{"compound": "La2Ru3Ni", "space_group": "R-3m", "method": "HSE06 hybrid DFT", "average DOS within approximately ±0.4 eV of the Fermi level [states/eV per atom]": 0.491}
{"compound": "Hf2WSi2", "space_group": "P4/mbm", "method": "HSE06 hybrid DFT", "average DOS within approximately ±0.4 eV of the Fermi level [states/eV per atom]": 0.253, "arithmetic mean of the Voigt and Reuss shear moduli [GPa]": 120.8, "Young's modulus (Voigt–Reuss–Hill average) [GPa]": 300.0, "second-order elastic constant C11 [GPa]": 331.1, "second-order elastic constant C12 [GPa]": 169.3, "second-order elastic constant C13 [GPa]": 118.1}
{"compound": "MgZr3Pt2PdIn2", "space_group": "Cm", "system": "neutral Zr self-interstitial, 27-atom host supercell", "method": "GGA-PBEsol", "average DOS within approximately ±0.4 eV of the Fermi level [states/eV per atom]": 0.580}
{"compound": "TiRu6Al5", "space_group": "C2/m", "method": "HSE06 hybrid DFT", "average DOS within approximately ±0.4 eV of the Fermi level [states/eV per atom]": 0.552}
{"compound": "MgSn3", "space_group": "I4/mmm", "system": "Sn-site In (site 2 of 2), site fraction 1/24", "method": "GGA-PBEsol", "average DOS within approximately ±0.4 eV of the Fermi level [states/eV per atom]": 0.487}
{"compound": "SnSi5C4Ge2", "space_group": "Pmm2", "system": "neutral vacant C site (site 1 of 4), 48-atom host supercell", "method": "GFN1-xTB (tight binding)", "average DOS within approximately ±0.4 eV of the Fermi level [states/eV per atom]": 0.074}
{"compound": "Ti2V3W", "space_group": "R-3m", "method": "HSE06 hybrid DFT", "average DOS within approximately ±0.4 eV of the Fermi level [states/eV per atom]": 1.263}
{"compound": "Mg3Ir2ZnSi2", "space_group": "P3m1", "system": "Mg-site Cd (next to 4 Ir, 4 Mg and 3 Si), site fraction 1/12", "method": "mBEEF", "average DOS within approximately ±0.4 eV of the Fermi level [states/eV per atom]": 0.241}
{"compound": "MoMnIr2", "space_group": "P4/mmm", "system": "neutral Mo antisite on the Mn site, 32-atom host supercell", "method": "r²SCAN-L", "remark": "doubtful", "average DOS within approximately ±0.4 eV of the Fermi level [states/eV per atom]": 0.663, "electron spin polarization in an energy window around E_F [%]": -7.30, "total spin moment per cell [Bohr magnetons]": 9.159, "maximum site-projected spin moment [Bohr magnetons]": 2.190}
{"compound": "BaAuZn2Ga", "space_group": "I4mm", "method": "r2SCAN meta-GGA", "average DOS within approximately ±0.4 eV of the Fermi level [states/eV per atom]": 0.452}
{"compound": "LaPd5P", "space_group": "P4/mmm", "method": "r²SCAN+SOC", "average DOS within approximately ±0.4 eV of the Fermi level [states/eV per atom]": 0.364}
{"compound": "Hf3Te2", "space_group": "I4/mmm", "system": "Hf-site Pb (13-fold site), site fraction 1/15", "method": "OFR2", "average DOS within approximately ±0.4 eV of the Fermi level [states/eV per atom]": 0.545}